Calculated properties

Pd on W's site at the 1/2⟨111⟩ screw dislocation in W [Im-3m] (b = 1/2⟨111⟩, line direction ⟨111⟩, defect spacing of 8.2 Å along the line) was studied in DFT-PBEsol (remark: the same calculation in r2SCAN missed its lab check), where its Eb to the dislocation, positive if attractive equals 1.23 eV.
Fe on Al's site at the threading edge (a-type) dislocation in AlN [P6_3mc] (Burgers vector 1/3⟨11-20⟩, line along [0001], glide plane (1-100), core structure: 4 ring, one defect per 10.0 Å of line) was studied in dielectric-dependent r²SCAN hybrid on r²SCAN geometries (remark: the same calculation in r2SCAN missed its lab check in Si; the clean core has a lower form, which was corrected for; the core shifts or is rebuilt, so it depends on the defects' spacing), where its Eb to the dislocation (Eb > 0 attractive), EF at midgap, q_core = -1, q_bulk = 0 equals 1.04 eV.
Within DFT-r2SCAN, Sb on Si's site at the Lomer edge dislocation in Si [Fd-3m] (Burgers vector 1/2⟨110⟩, line along ⟨110⟩, glide plane (001), core structure: 5/7 ring, one defect per 15.4 Å of line) (remark: this method missed its lab check; the crystal between the cell's cores is strongly sheared) is found to have a defect–dislocation interaction energy at defect charge q = +1, with attraction counted as positive of 0.60 eV.
Si on Rh's site at the 1/2⟨110⟩ 60° dislocation in Rh [Fm-3m] (b = 1/2⟨110⟩, line direction ⟨110⟩, slip plane (111), defect spacing of 8.0 Å along the line) was studied in RPBE on PBEsol geometries (remark: the same calculation in r2SCAN missed its lab check in other metals), where its Eb to the dislocation, positive if attractive equals 0.56 eV.
Co on Ir's site at the 1/2⟨110⟩ 60° dislocation in Ir [Fm-3m] (Burgers vector 1/2⟨110⟩, line along ⟨110⟩, glide plane (111), one defect per 8.1 Å of line) was studied in DFT-PBEsol (remark: the same calculation in r2SCAN missed its lab check in other metals), where its Eb to the dislocation, positive if attractive equals 0.52 eV.
F on C's site at the C core of the basal 90° Shockley partial in SiC [P6_3mc] (4H polytype, Burgers vector 1/3⟨1-100⟩, line along ⟨11-20⟩, glide plane (0001), core structure: glide set, with the double-period reconstruction, one defect per 12.3 Å of line) was studied in dielectric-dependent r²SCAN hybrid on r²SCAN geometries (remark: the same calculation in r2SCAN missed its lab check in Si), where its defect–dislocation interaction energy at defect charge q = +1, with attraction counted as positive equals 3.82 eV.
Si on As's site at the As core of the 30° Shockley partial in GaAs [F-43m] (Burgers vector 1/6⟨112⟩, line along ⟨110⟩, glide plane (111), core structure: glide set, with its core atoms paired along the line, one defect per 16.0 Å of line) was studied in DFT-r2SCAN (remark: this method missed its lab check in Si; includes the potential of a charged line, which depends on the cell), where its defect–dislocation interaction energy at defect charge q = -1, with attraction counted as positive equals 0.61 eV.
Cr on Ga's site at the threading screw (c-type) dislocation in GaN [P6_3mc] (Burgers vector b = [0001], ξ ∥ [0001], most stable core structure found, defect spacing of 10.4 Å along the dislocation line) was studied in DFT-r2SCAN (remark: this method missed its lab check in Si; an electronic state is unsure), where its binding energy to the dislocation (positive = attractive) at a Fermi level 1.02 eV above the VBM equals 1.08 eV and its binding energy to the dislocation (positive = attractive) at a Fermi level 2.25 eV above the VBM equals 1.39 eV.